First-principles data

Calculations on the (001) surface of Ta3Al2Si4 (Fddd) with DFT-r2SCAN yield a work function of 4.02 eV.
Calculations on ScInSe2 (R-3m, No. 166) with DFT-HSE06 yield a calculated least direct gap of 1.45 eV and a calculated band gap with spin-orbit coupling of 0.45 eV.
With HSE06 with spin-orbit coupling where it matters, at 300 K, we obtain for KCu2NbS4 (Ama2) (carriers: both) a density-of-states mass of the electrons in HSE06 of 4.75 mₑ and a density-of-states mass of the holes in HSE06 of 1.71 mₑ.
With DFT-PBEsol, we obtain for MgTi2O4 (Fd-3m) a formation energy of -2.90 eV per atom.